Simulation summary

Task: estimate the BEEF-vdW on rev-vdW-DF2 geometries result for an ordered monolayer of the phosphonic acid C6H7O3P (R-PO(OH)2 → RPO3H* + ½ H2, R = phenyl) on bare Mo(110) (4.09 molecules per nm², 2 per cell) (remark: not checked against measurements).
Answer: grafting energy per molecule from the vapour onto the ungrafted surface (favourable when negative) -2.57 eV and substrate work function before coating 4.79 eV

Task: estimate the rev-vdW-DF2 result for an ordered monolayer of the amine C18H39N (R-NH2 → RNH2*, R = octadecyl) on unmodified copper (100) (surface density 3.94 molecules per nm², 1 in each cell) (remark: not checked against measurements).
Answer: grafting energy per molecule from the vapour onto the ungrafted surface (favourable when negative) -2.18 eV, monolayer formation energy per unit area from the uncoated surface and the gas (negative if favourable) -8.6 eV/nm² and substrate work function before coating 4.82 eV